DFT results

O1-NiO2, double counting: following, bands: r2scan, kelvin: 600, wavelength: 633 by r2SCAN+DMFT at 600 K with no U on the anions, paramagnetic, at long wavelengths -> long-wave refractive index by DMFT 3.515
Mn4Ta2O9 (space group P-3c1) by PBEsol+DMFT at 600 K with no U on the anions, paramagnetic, at long wavelengths -> long-wave refractive index by DMFT 2.152
CaMnTe2 (space group R-3m) by r2SCAN+DMFT at 600 K with no U on the anions, paramagnetic, at long wavelengths -> long-wave refractive index by DMFT 2.58
tetragonal FeGaMgO4 (space group P4_122), double counting: following, bands: pbesol, kelvin: 600, wavelength: 633 by PBEsol+DMFT at 600 K with no U on the anions, paramagnetic, at long wavelengths -> long-wave refractive index by DMFT 1.938
spherocobaltite (CCoO3) by r2SCAN+DMFT at 600 K with no U on the anions, paramagnetic, at long wavelengths -> long-wave refractive index by DMFT 1.77 [observed: refractive index 1.855 (calcite type, at 589 nm, in the basal plane)]
rhombohedral As2BaNi2O8 (space group R-3) by r2SCAN+DMFT at 600 K with no U on the anions, paramagnetic, at long wavelengths -> long-wave refractive index by DMFT 1.88
orthorhombic AsFeO4 (space group Imma) by PBEsol+DMFT at 600 K with no U on the anions, paramagnetic, at long wavelengths -> long-wave refractive index by DMFT 1.84
monoclinic In2O7V2 (space group C2/m) by r2SCAN+DMFT at 600 K with no U on the anions, paramagnetic, at long wavelengths (remark: with a gap that is probably too wide) -> long-wave refractive index by DMFT 3.022
tetragonal La2CoO4 (space group I4/mmm) by r2SCAN+DMFT at 600 K with no U on the anions, paramagnetic, at long wavelengths -> long-wave refractive index by DMFT 2.31
triclinic Li5Mn6O12 (space group P1) by PBEsol+DMFT at 600 K with no U on the anions, paramagnetic, at long wavelengths -> long-wave refractive index by DMFT 2.226
monoclinic Cu2NiO2 (space group C2/c) by r2SCAN+DMFT at 600 K with no U on the anions, paramagnetic, at long wavelengths -> long-wave refractive index by DMFT 2.49
trigonal As2Co2O8Sr (space group P-3) by PBEsol+DMFT at 600 K with no U on the anions, paramagnetic, at long wavelengths -> long-wave refractive index by DMFT 1.761
triclinic Nb2NiO10Te2 (space group P-1) by r2SCAN+DMFT at 600 K with no U on the anions, paramagnetic, at long wavelengths -> long-wave refractive index by DMFT 2.32
triclinic Na2Ni3O5 (space group P-1), double counting: following, bands: r2scan, kelvin: 600, wavelength: 633 by r2SCAN+DMFT at 600 K with a U on the anions, paramagnetic, at long wavelengths -> long-wave refractive index by DMFT 2.16
orthorhombic CrO5P (space group Pnma), double counting: following, bands: r2scan, kelvin: 600, wavelength: 633 by r2SCAN+DMFT at 600 K with no U on the anions, paramagnetic, at long wavelengths -> long-wave refractive index by DMFT 2.259
rhombohedral CaFeO2 (space group R-3m) by PBEsol+DMFT at 600 K with no U on the anions, paramagnetic, at long wavelengths -> long-wave refractive index by DMFT 2.038
NiTi2O5 (space group Cmcm) by r2SCAN+DMFT at 600 K with no U on the anions, paramagnetic, at long wavelengths -> long-wave refractive index by DMFT 2.275
LiVO(PO4)·2H2O (space group Cmce) by r2SCAN+DMFT at 600 K with no U on the anions, paramagnetic, at long wavelengths -> long-wave refractive index by DMFT 1.742
tetragonal O4RuSr (space group I4_1/a), double counting: following, bands: r2scan, kelvin: 600, wavelength: 633 by r2SCAN+DMFT at 600 K with a U on the anions, paramagnetic, at long wavelengths -> long-wave refractive index by DMFT 2.38
cochromite (CoCr2O4) by r2SCAN+DMFT at 600 K with no U on the anions, paramagnetic, at long wavelengths -> long-wave refractive index by DMFT 2.26
monoclinic Mn2O8Sn3 (space group C2/m) by PBEsol+DMFT at 600 K with no U on the anions, paramagnetic, at long wavelengths -> long-wave refractive index by DMFT 2.04
monoclinic As2CdFe2H2O10 (space group P2_1/c) by PBEsol+DMFT at 600 K with no U on the anions, paramagnetic, at long wavelengths -> long-wave refractive index by DMFT 1.873
orthorhombic FeO4Sb (space group Cmmm) by PBEsol+DMFT at 600 K with no U on the anions, paramagnetic, at long wavelengths -> long-wave refractive index by DMFT 2.131
triclinic NiO6V2 by r2SCAN+DMFT at 600 K with no U on the anions, paramagnetic, at long wavelengths -> long-wave refractive index by DMFT 2.41